DFT results

optB88-vdW gives tetragonal silver indium chromium oxide AgInCr2O8 (I-4) (remark: doubtful) a calculated smallest direct gap of 0.557 eV.
HSE06 gives rhombohedral silver cobalt oxide AgCoO2 (R-3m) ([0001] axis strained by +1.5%, remaining dimensions unchanged) (remark: doubtful: the step to a band edge, which was taken from another method's bands, may not hold here) a calculated smallest direct gap of 3.293 eV.
GW (G₀W₀@PBEsol) gives orthorhombic ordered Ge0.25Si0.75 (Cmcm) a calculated smallest direct gap of 1.047 eV.
PBE+rVV10L gives monoclinic ordered Ge0.75Si0.25 (Cm) a calculated smallest direct gap of 0.452 eV.
HSE06@PBE predicts that hexagonal bismuth bromide BiBr3 (P63/m) has a calculated smallest direct gap of 3.858 eV.
HSE06@PBE predicts that rhombohedral Sn3S2Se4 (R3) (at a pressure of 1 GPa) has a calculated smallest direct gap of 1.468 eV.
HSE06@PBE gives trigonal AlIn2P2As (P3m1) ((0001)-plane biaxial strain: +3%, cell clamped out of plane) a calculated smallest direct gap of 1.030 eV.
GW (G₀W₀@PBEsol) predicts that rhombohedral AlLaO3 (R-3c) (+3% equibiaxial strain in (11-20)) has a calculated smallest direct gap of 4.865 eV. As measured, unstrained AlLaO3 (perovskite, R-3c) has a band gap of 5.6 eV.
LDA gives hexagonal MoWS2Te2 (P-6m2) (at a pressure of 4 GPa) (remark: doubtful: the gap is so narrow that the bands may be crossed or inverted) a calculated smallest direct gap of 0.424 eV.
PBE predicts that trigonal indium gallium aluminum nitride InGaAl2N4 (P3m1) (-1% equibiaxial strain in (11-20)) has a calculated smallest direct gap of 1.115 eV.
rSCAN predicts that orthorhombic AuSi2N3 (Cmc21) (+1.2% equibiaxial strain in (100)) has a calculated smallest direct gap of 2.011 eV.
PBE predicts that a 2D sheet of ScBi2SbTe6 has a calculated smallest direct gap of 1.240 eV.
GW (G₀W₀@PBE) predicts that zinc-blende ZnS (F-43m) ([001] axis strained uniaxially by +0.8%) has a calculated smallest direct gap of 3.103 eV. Experimentally, unstrained ZnS (β, F-43m) has a band gap of 3.54 eV (300 K).
HSE06@PBE gives chalcopyrite-type LiPN2 (-1.5% equibiaxial strain in (001)) a calculated smallest direct gap of 5.929 eV.
PBEsol+D3 gives a sheet of InGaS2 (on the lattice of InGaSe2) a calculated smallest direct gap of 1.397 eV.
HSE06@PBE gives Hf3SnO8 (P-4m2) a calculated smallest direct gap of 4.002 eV.
PBE gives Mg2HgSeTe2 (I-4m2) (on the lattice of Cd2HgSeTe2) a calculated smallest direct gap of 0.748 eV.
HSE06@PBE gives a 2D sheet of SnGeSeTe (uniaxial strain ε_xx = +1.6%, x ∥ shortest lattice vector) a calculated smallest direct gap of 0.981 eV.
PBE0@PBE gives hexagonal SnSSe (P63mc) a calculated smallest direct gap of 2.298 eV.
r2SCANh predicts that monoclinic GeSn2N4 (P21/m) has a calculated smallest direct gap of 1.694 eV.
HSE06 predicts that Ba2ZrTiO6 (Pmm2) has a calculated smallest direct gap of 4.278 eV.
HSE06@PBE predicts that cubic lithium gallium fluoride LiGaF4 (P-43m) has a calculated smallest direct gap of 7.963 eV.
HSE06@PBE gives monoclinic TeSe11 (C2) (-1.2% equibiaxial strain in (001)) a calculated smallest direct gap of 0.753 eV.
GW (G₀W₀@PBE) predicts that cubic PbClI (F-43m) has a calculated smallest direct gap of 3.503 eV.